Calculated properties

## SiCl3F on Co/Si-terminated CoSi2(110)
rev-vdW-DF2 results
remark: this method missed its lab check on binding energies
adsorption Gibbs free energy ΔG_ads(T, p) at T = 200 °C and p = 10 Pa, harmonic approximation: 0.80 eV
adsorption Gibbs free energy ΔG_ads(T, p) at T = 300 °C and p = 10 Pa, harmonic approximation: 1.04 eV
adsorption Gibbs free energy ΔG_ads(T, p) at T = 400 °C and p = 10 Pa, harmonic approximation: 1.27 eV

## CH3I on the Al/Cu-terminated η2-CuAl(001) surface, with a the longest and b the shortest cell axis
optB88-vdW//rev-vdW-DF2 results
remark: the same calculation in rev-vdW-DF2 missed its lab check on binding energies
adsorption Gibbs free energy ΔG_ads(T, p) at T = 200 °C and p = 10 Pa, harmonic approximation: 0.43 eV
adsorption Gibbs free energy ΔG_ads(T, p) at T = 300 °C and p = 10 Pa, harmonic approximation: 0.65 eV
adsorption Gibbs free energy ΔG_ads(T, p) at T = 400 °C and p = 10 Pa, harmonic approximation: 0.85 eV